Calculated properties

compound, case, theory, remark, result
interstitial O in amorphous In-Ga-Zn oxide (In:Ga:Zn = 1:3:6), mean over sites, DD-PBE0, a learned potential made the glass; not checked against measurements; it may sooner change its charge at most sites; a lower hop is often missed, "lowest single-hop barrier (charge 0, the O-O bond passes to another pair of O) 1.54 eV"
"F-doped amorphous Ga-Zn-O (one F_O, Ga:Zn = 5:1)", averaged across sites, HSE06 (relaxed in HSE06), a learned potential made the glass; not checked against measurements; a lower hop is often missed; one hop doesn't show how mobile it is, "lowest barrier to a single site-to-site hop of F, q = +1 1.29 eV"
an O vacancy in amorphous In-Si oxide (In:Si = 5:1), mean over sites, r²SCAN, a learned potential made the glass; not checked against measurements, lowest single-hop migration barrier of the vacancy in charge state +2 0.67 eV
interstitially incorporated O2 molecule in underdense amorphous InGaZnO4 (density 5.53 g cm⁻³), averaged over sites neighbouring voids, HSE, a learned potential made the glass; not checked against measurements; it may sooner change its charge at most sites; a lower hop is often missed; one hop doesn't show how mobile it is, lowest activation barrier ΔE‡ for single-step O2 migration (charge 0) 1.62 eV